| Crystal | System | Method | Remark | Result |
|---|---|---|---|---|
| θ-TaN(0001) with a complete NH layer occupying the sites of the next N layer | MoF6 adsorbed, 0.89 nm² cell | transition-state theory on optB88-vdW//r2SCAN+rVV10 | not checked against measurements; includes a rearrangement of the surface; its electronic state is in doubt | Arrhenius activation energy of molecular desorption at 250 °C 1.35 eV; 150 °C rate constant for desorption as the intact molecule, as log10(k/s⁻¹) 0.4; 250 °C rate constant for desorption as the intact molecule, as log10(k/s⁻¹) 3.5; 350 °C rate constant for desorption as the intact molecule, as log10(k/s⁻¹) 5.6; 450 °C rate constant for desorption as the intact molecule, as log10(k/s⁻¹) 7.1 |
| amorphous Si3N4 with 4.3 NH2 and 4.3 NH per nm² | Mo(CO)6 adsorbed on a full inhibitor layer of octylphosphonic acid (bound by OctPO3H2 + NH2* → PC8H18O3* + NH3; 4.3 per nm²), 1.16 nm² cell | r2SCAN+rVV10 | not checked against measurements; one patch of a glass that a learned potential made; the slab has a lower form | energy of molecular adsorption, with negative values meaning bound -0.49 eV |
| aminated monoclinic HfO2(001), with 3.8 bridging NH2 and 3.8 bridging OH per nm² | reaction C6H6N* + H* → aniline at a full inhibitor layer of aniline (bound by aniline + NH2* → C6H6N* + NH3; 3.8 per nm²), 1.06 nm² cell | transition-state theory on ωB97M-V//r2SCAN+rVV10 | r2SCAN+rVV10 missed its lab check on layers' densities and losses; the slab has a lower form | log10 of the net rate per site in s⁻¹ at 150 °C, ignoring competing reactions -2.9; log10 of the net rate per site in s⁻¹ at 250 °C, ignoring competing reactions 1.1; log10 of the net rate per site in s⁻¹ at 350 °C, ignoring competing reactions 3.8; log10 of the net rate per site in s⁻¹ at 450 °C, ignoring competing reactions 5.7 |
| bare (100) face of TiN | MoCl5 adsorbed on a full inhibitor layer of diethyl sulfide (bound by Et2S → C2H5S* + C2H5*; 2.2 per nm²), less one molecule per cell,, 1.78 nm² cell | rev-vdW-DF2//r2SCAN+rVV10 | not checked against measurements; its electronic state is in doubt | energy of molecular adsorption, with negative values meaning bound -4.74 eV |